Simulation summary

gas-phase reaction Rh(hfac)(chd) + H2 → RhH(chd) + Hhfac, chd: 1,3-cyclohexadiene, hfac: hexafluoroacetylacetonato / ωB97M-V//PBE0-D3(BJ) (remark: not checked against measurements) / 298 K reaction enthalpy: 195.1 kJ/mol / reaction Gibbs free energy at 298 K and 1 bar: 170 kJ/mol / reaction Gibbs free energy at 500 K and 1 bar: 151 kJ/mol / reaction Gibbs free energy at 700 K and 1 bar: 133 kJ/mol
the gas-phase reaction ZnH(NiPr2) → ZnH2 + iPrN=CMe2 / r2SCAN-D4//PBE0-D3(BJ) (remark: not checked against measurements) / 298 K reaction enthalpy: 98.6 kJ/mol
homogeneous gas-phase protolytic reaction between BCl3 and H2O2 producing BCl2OOH and HCl / CCSD(T)//ωB97X-D3(BJ) / ΔH_r(T = 298 K): -49.2 kJ/mol
bimolecular gas-phase exchange GaF3 + Si2H6 → GaHF2 + SiH3SiH2F / r2SCAN-D4//ωB97X-D3(BJ) (remark: not checked against measurements) / ΔH_r(T = 298 K): -62.0 kJ/mol